{"formula": "RuCu2Al3", "sg": "P4/mmm", "xc": "HSE12s", "calculated electronic band gap [eV]": 0.00}
{"formula": "YCuZn(101̄0)", "sg": "No. 189", "case": "film thickness 6.1 Å", "xc": "vdW-DF2", "calculated electronic band gap [eV]": 0.00}
{"formula": "K2HgCl4", "sg": "C2/m", "case": "(001) surface, 13.8 Å film", "xc": "hybrid DFT (HSE06)", "calculated electronic band gap [eV]": 4.12}
{"formula": "Hf4TiC5", "sg": "I4/m", "case": "(100) surface, 7.2 Å film", "xc": "hybrid DFT (HSE06)", "calculated electronic band gap [eV]": 0.00}
{"formula": "SnWMoSe₅S", "sg": "No. 8", "xc": "HSE06+D3(BJ)", "calculated electronic band gap [eV]": 0.39}
{"formula": "Ba2SeTe", "sg": "P4/mmm", "case": "(110) surface, 13.5 Å film", "xc": "hybrid DFT (HSE06)", "calculated electronic band gap [eV]": 2.56}
{"formula": "Rh₅Co(101̄0)", "sg": "No. 164", "case": "film thickness 4.6 Å", "xc": "DFT (r2SCAN)", "calculated electronic band gap [eV]": 0.00}
{"formula": "CaPt2Ga2", "sg": "I4/mmm", "case": "(100) surface, 8.2 Å film", "xc": "r2SCAN+rVV10", "calculated electronic band gap [eV]": 0.00}
{"formula": "AlB2-type UB₂", "xc": "hybrid DFT (HSE06)", "calculated electronic band gap [eV]": 0.00, "experiment": "band gap 0 eV (a metal, no gap)"}
{"formula": "Mg₄CuGa", "sg": "No. 15", "xc": "DFT (LDA)", "calculated electronic band gap [eV]": 0.00}
{"formula": "1T-CrTe2", "sg": "P-3m1", "case": "sheet, 1 layer", "xc": "hybrid DFT (HSE06)", "calculated electronic band gap [eV]": 0.00}
{"formula": "Cs₂TlSb(010)", "sg": "No. 11", "case": "film thickness 4.7 Å", "xc": "DFT (r2SCAN)", "calculated electronic band gap [eV]": 1.28}
{"formula": "La₂OS₂(010)", "sg": "No. 36", "case": "film thickness 15.3 Å", "xc": "HISS+SOC", "calculated electronic band gap [eV]": 3.32}
{"formula": "K3In2Br5", "sg": "I4/mmm", "case": "(110) surface, 13.0 Å film", "xc": "HSEsol", "calculated electronic band gap [eV]": 3.13}
{"formula": "ScPdSi", "case": "(11-20) film, about 11 Å thick (on the ordered crystal's own axes), with Ni for the outermost Pd", "xc": "hybrid DFT (HSE06)", "calculated electronic band gap [eV]": 0.00}
{"formula": "Sc₂Cu₂Sn(100)", "sg": "No. 127", "case": "film thickness 10.6 Å", "xc": "DFT (LDA)", "calculated electronic band gap [eV]": 0.00}
{"formula": "Ca₅Au₂(001)", "sg": "No. 15", "case": "film thickness 11.4 Å", "xc": "DFT (r2SCAN)", "calculated electronic band gap [eV]": 0.00}
{"formula": "Au₂GaSb(110)", "sg": "No. 122", "case": "film thickness 8.0 Å", "xc": "DFT (LDA)", "calculated electronic band gap [eV]": 0.00}
{"formula": "Hf₂Ta₂C₃(001)", "sg": "No. 12", "case": "film thickness 5.3 Å", "xc": "hybrid DFT (HSE06)", "calculated electronic band gap [eV]": 0.00}
{"formula": "Nb6CP2", "sg": "C2/m", "case": "(110) surface, 12.7 Å film", "xc": "hybrid DFT (HSE06)", "calculated electronic band gap [eV]": 0.00}
{"formula": "V5Pd7", "sg": "C2/m", "case": "(100) surface, 8.1 Å film", "xc": "DFT (r2SCAN)", "calculated electronic band gap [eV]": 0.00}
{"formula": "CoMnS₃(100)", "sg": "No. 11", "case": "film thickness 22.6 Å", "xc": "DFT-PBEsol", "calculated electronic band gap [eV]": 0.00}
{"formula": "Pd₂Au₂Bi", "case": "(100) surface slab, ~14 Å thick, indexed on the ordered crystal's axes, outermost Au replaced by Ag", "xc": "WC", "calculated electronic band gap [eV]": 0.00}
{"formula": "MgHg2S3", "sg": "Cmc21", "xc": "hybrid DFT (HSE06)", "calculated electronic band gap [eV]": 1.73}
{"formula": "Fe₂Co₃Ni₂(100)", "sg": "No. 12", "case": "film thickness 11.5 Å", "xc": "hybrid DFT (HSE06)", "calculated electronic band gap [eV]": 0.00}
{"formula": "CaNi₂In₂", "sg": "No. 12", "xc": "hybrid DFT (HSE06)", "calculated electronic band gap [eV]": 0.00}
{"formula": "YScPd₄Cu₂", "sg": "No. 65", "xc": "DFT (r2SCAN)", "calculated electronic band gap [eV]": 0.00}
{"formula": "RuWO₅(100)", "sg": "No. 51", "case": "film thickness 7.7 Å", "xc": "hybrid DFT (HSE06)", "calculated electronic band gap [eV]": 0.00}
{"formula": "V5W2Cr", "sg": "I4/mmm", "xc": "HISS", "calculated electronic band gap [eV]": 0.00}
{"formula": "HfZrS₂Te₂", "sg": "No. 10", "xc": "r2SCAN+D3(BJ)-ATM", "calculated electronic band gap [eV]": 0.00}
{"formula": "Al₂Si₂S₃O₃", "sg": "No. 1", "xc": "DFT (LDA)", "calculated electronic band gap [eV]": 2.31}
{"formula": "B2NP", "sg": "P-4m2", "case": "(100) surface, 4.3 Å film", "xc": "DFT (LDA)", "calculated electronic band gap [eV]": 0.00}